DFT results

We ran r2SCAN+D3(BJ) on Cs2NaNF6 (space group No. 225) and found that its volume is 15.5 Å³ per atom.
We ran r²SCAN on Hf6Co4Cu5Au (space group Amm2) (-2.4% uniaxial strain along [001], other dimensions held) and found that its mean distance to the nearest neighbour is 2.537 Å, its shortest distance from Hf to its first shell of neighbours is 2.530 Å and its longest distance from Hf to its first shell of neighbours is 2.585 Å.
When SrAl2ZrO6 (space group No. 155) (keeping the BaAl2ZrO6 lattice) is calculated with HSE06, the mean distance to the nearest neighbour is 1.986 Å and the mean distance from the Sr site to its 12 nearest neighbours is 2.705 Å.
When Sc2RuCu (space group No. 225) is calculated with r²SCAN, the volume is 16.5 Å³ per atom.
When In2GaAlP4 (space group No. 156) is calculated with PET-OMAD-S (machine-learned potential), the bulk modulus is 72 GPa.
We ran PET-OMat-S (machine-learned potential) on Zr2TiRh3 (space group No. 71) (uniaxial strain ε = +3% along [001]) and found that its volume is 17.5 Å³ per atom.
When Rh3PtAl4 (space group No. 166) is calculated with PET-OMat-S (machine-learned potential), the lowest optical phonon at the zone centre (negative if imaginary) is 97.88 cm⁻¹.
We ran r²SCAN on BaSrHf2O6 (space group No. 123) and found that its volume is 14.1 Å³ per atom.
We ran MACE-MPA-0 (machine-learned potential) on TaRu4Au (space group F-43m) and found that its formation energy is 0.22 eV per atom.
When VSn (space group No. 198) is calculated with PBEsol, the volume is 17.3 Å³ per atom.
When SrCa2As2 (space group No. 164) is calculated with r²SCAN, the electron effective mass is 0.71 electron masses.
We ran vdW-DF3-opt2 on MgTaRuCu (space group No. 216) and found that its density of states within about 0.2 eV of the Fermi level is 0.673 states/eV per atom and its mean Fermi velocity is 3.848 10⁵ m/s.
We ran rVV10 on C6FI2N3O6 (space group C2) (-1% uniaxial strain along [001]) and found that its volume is 15.8 Å³ per atom.
We ran r²SCAN on Sc2S (space group No. 186) (P = 3 GPa) and found that its volume is 20.0 Å³ per atom.
When Y2SeO6 (space group No. 121) ((110) biaxial strain, ε = -3%) is calculated with GLLB-SC, the electron effective mass is 0.90 electron masses.
When Sn4Ge2S3Te3 (space group No. 10) (P = 1.5 GPa) is calculated with vdW-DF, the computed band gap is 0.00 eV.
When Sr2RhPtSi2 (space group No. 115) is calculated with SevenNet-l3i5 (machine-learned potential) (remark: doubtful: it relaxed to a cell whose proportions differ from the given one's by over 8%; without LO-TO splitting), the highest zone-center phonon is 283 cm⁻¹.
When Nb7Mo (space group No. 139) is calculated with HSEsol (remark: doubtful: the k-mesh, or the interpolation on it, may be too coarse), the elastic constant C11 is 207.1 GPa, the elastic constant C12 is 238.7 GPa and the elastic constant C44 is -9.77 GPa.
We ran PBEsol on Ca4CdSn2 (space group No. 166) (P = 8 GPa) and found that its volume is 25.5 Å³ per atom.
We ran rVV10 on C5H3At2N (space group No. 42) (remark: doubtful) and found that its hole mass (harmonic mean over directions) is 0.902 m_e.
We ran r²SCAN on Hf8Ni4As3P (space group No. 8) ((001) biaxial strain, ε = +1.5%) and found that its longest distance from Ni to its first shell of neighbours is 2.993 Å and its strain normal to the (001) plane is -1.350 %.
We ran PBEsol on Cr2VNb2N5 (space group No. 1) (atomic ordering with P1 symmetry) (remark: doubtful: the cells may be in different spin or electronic states, so their differences needn't come from the stated change) and found that its magnetic moment is 0.37 μB per atom.
When LaCuF6 (space group No. 166) (keeping the AcCuF6 lattice) is calculated with mBJ, the magnetic moment is 0.25 μB per atom.
We ran PET-OMAD-S (machine-learned potential) on In2Al5P6As (space group No. 160) ((11-20) biaxial strain, ε = +1.5%) and found that its volume is 22.6 Å³ per atom.
When Pb2CuWO6 (space group No. 12) is calculated with r²SCAN, the formation energy is -1.61 eV per atom.
We ran r²SCAN on Sc2Zn5In (space group Amm2) and found that its density of states within about 0.2 eV of the Fermi level is 0.441 states/eV per atom.
When Ta2TiSiC4 (space group No. 156) (+2% biaxial (10-10) strain at constant perpendicular cell length) is calculated with N12, the density of states within about 0.2 eV of the Fermi level is 0.502 states/eV per atom, the energy relative to the unstrained cell is 13.39 meV/atom and the mean in-plane stress, positive in tension is 8.536 GPa.
We ran PET-OMAD-S (machine-learned potential) on Ag3Ru4 (space group No. 166) and found that its shear modulus (Hill average) is 72.76 GPa, its Young's modulus (Hill average) is 193.0 GPa, its elastic constant C11 is 361.1 GPa, its elastic constant C12 is 152.1 GPa, its elastic constant C13 is 98.90 GPa and its elastic constant C33 is 275.4 GPa.
When Ba4RhAu (space group No. 12) is calculated with HSE06, the lowest optical phonon at the zone centre (negative if imaginary) is 35.27 cm⁻¹.
We ran PET-OMAD-S (machine-learned potential) on Pb4Sn3S6Se (space group No. 8) (uniaxial strain ε = -1% along [010]) and found that its volume is 25.1 Å³ per atom.
When Cd7BeS6Se2 (space group No. 156) is calculated with TPSS, the hole mass (harmonic mean over directions) is 0.445 m_e.
When V2PdSi2 (space group No. 127) ((001) biaxial strain, ε = -1.5%) is calculated with PBEsol, the volume is 13.1 Å³ per atom.